Computed values

r2SCAN-D4//ωB97X-D3(BJ) run on gaseous NbMe⁻, quartet, anion of: methylniobium (remark: a ground state's spin is unsure) finished: sextet energy relative to the quartet (without ZPE) = -0.17 eV
r2SCAN-D4//ωB97X-D3(BJ) run on gaseous Fe(C4H6)⁻, quartet, anion of: (butadiene)iron (remark: a ground state's spin is unsure) finished: sextet energy relative to the quartet (without ZPE) = 0.17 eV
r2SCAN-D4//ωB97X-D3(BJ) run on gaseous OsI4⁻, quartet, anion of: osmium tetraiodide finished: sextet energy relative to the quartet (without ZPE) = 0.09 eV, Eel(doublet) − Eel(quartet) = 0.24 eV
B2GP-PLYP-D3(BJ)//ωB97X-D3(BJ) run on gaseous RuFCl3⁻, quartet, anion of: trichlorofluororuthenium finished: sextet energy relative to the quartet (without ZPE) = 0.40 eV
B2GP-PLYP-D3(BJ)//ωB97X-D3(BJ) run on gaseous Mo(CO)(N2)⁻, quartet, anion of: carbonyl(dinitrogen)molybdenum (remark: a ground state's spin is unsure) finished: sextet energy relative to the quartet (without ZPE) = 0.17 eV
r2SCAN-D4//ωB97X-D3(BJ) run on gaseous Mo(NtBu)⁻, quartet, anion of: (tert-butylimido)molybdenum finished: sextet energy relative to the quartet (without ZPE) = -0.01 eV
ωB97M-V//ωB97X-D3(BJ) run on gaseous RuI3, name: ruthenium triiodide finished: sextet energy relative to the quartet (without ZPE) = 0.26 eV, Eel(doublet) − Eel(quartet) = 0.32 eV
PBE0-D3(BJ)//ωB97X-D3(BJ) run on gaseous NbF⁻, quartet, anion of: niobium monofluoride (remark: a ground state's spin is unsure) finished: sextet energy relative to the quartet (without ZPE) = 0.00 eV
r2SCAN-D4//ωB97X-D3(BJ) run on gaseous Mo(NCMe)2⁻, quartet, anion of: bis(acetonitrile)molybdenum finished: sextet energy relative to the quartet (without ZPE) = 0.23 eV
r2SCAN-D4//ωB97X-D3(BJ) run on gaseous MnH(CO)⁻, quartet, anion of: carbonylhydridomanganese finished: sextet energy relative to the quartet (without ZPE) = -0.01 eV
ωB97M-V//ωB97X-D3(BJ) run on gaseous W(OMe), name: methoxotungsten (remark: a ground state's spin is unsure) finished: sextet energy relative to the quartet (without ZPE) = 0.18 eV
B2GP-PLYP-D3(BJ)//ωB97X-D3(BJ) run on gaseous FeI2(CO)2⁺, quartet, rearranged, cation of: dicarbonyldiiodoiron finished: sextet energy relative to the quartet (without ZPE) = 0.12 eV